First-principles data

triclinic Na$_2$Mg(SO$_4$)$_2$·16H$_2$O (P-1) was studied in r2SCAN+rVV10, where its C$_{45}$ equals 2.6 GPa, its C$_{46}$ equals -0.3 GPa and its C$_{56}$ equals -0.9 GPa.

Within r2SCAN, monoclinic Ag$_3$Zn$_3$Ga$_2$ (C2/m) is found to have a volume per atom of 16.2 Å³ per atom.

YbCrF5 (C2/c) was studied in r2SCAN+U, where its maximum sphere-projected spin moment equals 2.75 μ_B and its E(best non-AM order) − E(best AM order) equals -122 meV per magnetic atom.

tetragonal La$_2$Pd$_5$Zn (I4mm) was studied in r2SCAN, where its V$_{zz}$(La) equals 6.84 ×10²¹ V/m², its La-site field-gradient asymmetry parameter equals 0.64, its La quadrupolar coupling constant C$_Q$ (absolute value) equals 34.1 MHz, its highest-frequency La NQR line equals 6.99 MHz, its V$_{zz}$(Zn) equals 6.89 ×10²¹ V/m² and its Zn-site field-gradient asymmetry parameter equals 0.00.

Mg3PdIn2 (Cmmm) was studied in r2SCAN, where its interband contribution to ε$_2$ at 0.5 eV equals 133, its interband contribution to ε$_2$ at 0.75 eV equals 71, its interband contribution to ε$_2$ at 1 eV equals 47, its interband contribution to ε$_2$ at 1.25 eV equals 35, its interband contribution to ε$_2$ at 1.5 eV equals 21 and its interband contribution to ε$_2$ at 2 eV equals 15.

orthorhombic YZr$_2$F$_{11}$ (Ibam) was studied in r2SCAN, where its dE_g/dP equals 36.0 meV/GPa, its calculated V(dE_g/dV) equals -3.40 eV and its bulk modulus equals 94.3 GPa.

Within r2SCAN, CuPt-type PtAg is found to have a V$_{zz}$(Ag) of -5.56 ×10²¹ V/m² and an Ag-site field-gradient asymmetry parameter of 0.00.

Within r2SCAN shifted to the HSE06 gap, tetragonal SnSb$_4$O$_{12}$ (I4/mmm) is found to have an ordinary index n$_o$ at 589 nm (E ⊥ c) of 2.02 and a n (E ∥ c, λ = 589 nm) of 2.05.

monoclinic La$_8$Cu$_2$Zn (C2/m) was studied in r2SCAN, where its width of the hyperbolic frequency range equals 0.00 eV and its mean imaginary part of the interband dielectric function from 800 to 2500 nm equals 54.

rhombohedral SnGe$_4$Te$_4$Se (R3m) was studied in r2SCAN+rVV10, where its electron effective mass m$_n$* (density of states) equals 0.80 m₀, its 300 K effective density of conduction-band states N$_C$ equals 1.8e+19 cm⁻³, its spacing of the two lowest CBs equals 0.16 eV, its hole effective mass m$_p$* equals 0.17 m₀, its density-of-states mass m$_d$* for holes equals 0.93 m₀ and its N$_V$ (300 K) equals 2.3e+19 cm⁻³.

Within r2SCAN+U+rVV10, monoclinic RbCoScCl$_6$ (C2) is found to have a Co atomic magnetic moment μ(Co) of 2.68 μ_B.

Within r2SCAN, AgIn5Sn (C2/c) is found to have a calculated E$_g$ of 0.00 eV.

Within r2SCAN+rVV10, triclinic C$_{20}$H$_{26}$N$_4$ (P-1) is found to have a ΔE$_{hull}$ of 154 meV per atom, an atomization energy per atom of 4.73 eV per atom and a theoretical density of 1.28 g/cc.

Within r2SCAN+rVV10, tetragonal FrGdS$_4$ (P4/nbm) is found to have a V$_{zz}$(S) of 25.7 ×10²¹ V/m², a S-site field-gradient asymmetry parameter of 0.05, a S quadrupolar coupling constant C$_Q$ (absolute value) of 43.1 MHz and a highest-frequency S NQR line of 21.5 MHz.

Within r2SCAN, orthorhombic BaRuN$_3$ (Cmcm) is found to have a V$_{zz}$(Ba) of -5.76 ×10²¹ V/m², a Ba-site field-gradient asymmetry parameter of 0.36, a Ba quadrupolar coupling constant C$_Q$ (absolute value) of 32.8 MHz, a highest-frequency Ba NQR line of 16.8 MHz, a V$_{zz}$(Ru) of 2.59 ×10²¹ V/m² and a Ru-site field-gradient asymmetry parameter of 0.70.

LiLuPtPb (F-43m) was studied in r2SCAN, where its small-sphere absorption in water over the 400–700 nm range equals 8.8 μm²/μm³ and its small-sphere absorption in water over the 700–1350 nm range equals 2.3 μm²/μm³.

tetragonal NbCuAuZn (P4mm) was studied in r2SCAN, where its Nb 4d PDOS at E$_F$ (states/eV/Nb atom) equals 1.51, its Cu 3d PDOS at E$_F$ (states/eV/Cu atom) equals 0.21, its Au 5d PDOS at E$_F$ (states/eV/Au atom) equals 0.15 and its Zn 3d PDOS at E$_F$ (states/eV/Zn atom) equals 0.008.

rhombohedral Sr$_2$Pd$_6$GaAs (R-3m) was studied in r2SCAN, where its Sr 4d PDOS at E$_F$ (states/eV/Sr atom) equals 0.048, its Pd 4d PDOS at E$_F$ (states/eV/Pd atom) equals 0.11, its Ga 4s PDOS at E$_F$ (states/eV/Ga atom) equals 0.002, its Ga 4p PDOS at E$_F$ (states/eV/Ga atom) equals 0.043, its As 4s PDOS at E$_F$ (states/eV/As atom) equals 0.001 and its As 4p PDOS at E$_F$ (states/eV/As atom) equals 0.18.

LaFeSi2 (R-3m) was studied in r2SCAN, where its real part of the relative permittivity at 633 nm equals 0.50 and its imaginary permittivity ε″ at 633 nm equals 14.

tetragonal Mg$_2$ZrIn$_4$Sn (I4/mmm) was studied in r2SCAN, where its width of the hyperbolic frequency range equals 0.00 eV and its mean imaginary part of the interband dielectric function from 800 to 2500 nm equals 60.

orthorhombic La$_2$Rh$_3$Ge$_5$ (Ibam) was studied in r2SCAN, where its K$_0$ equals 126 GPa.

Mn4Ni4GeSi3 (Pm) was studied in r2SCAN, where its C$_{44}$ equals 103 GPa, its C$_{55}$ equals 83.3 GPa, its C$_{66}$ equals 110 GPa, its C$_{15}$ equals 0.9 GPa, its C$_{25}$ equals 0.8 GPa and its C$_{35}$ equals -1.4 GPa.

Ca4Rh7P6 (Im-3m) was studied in r2SCAN, where its DOS(E$_F$) equals 0.42 per eV per atom.

triclinic NaAg$_2$SbCl$_8$ (P-1) was studied in r2SCAN+rVV10, where its V$_{zz}$(Sb) equals 2.49 ×10²¹ V/m², its Sb-site field-gradient asymmetry parameter equals 0.93, its Sb quadrupolar coupling constant C$_Q$ (absolute value) equals 32.7 MHz and its highest-frequency Sb NQR line equals 8.75 MHz.